Formula  Symmetry  Theory  Result
LaNiRhSnAs  P4/nmm  r²SCAN  CIELAB lightness L* 76; a* value 1; b* (CIELAB color) 3; chroma in the CIE L*a*b* colour space 3
strontium nickel niobate  P-3m1  r²SCAN+U  density of states effective mass for electrons 1.1 m_e; 300 K effective density of conduction-band states N<sub>C</sub> 3.1e+19 per cm³; energy difference from the first conduction band to the next with the same spin 0.12 eV; effective hole mass 1.2 m_e; hole DOS effective mass 2.9 m_e; N<sub>V</sub> (300 K) 1.2e+20 per cm³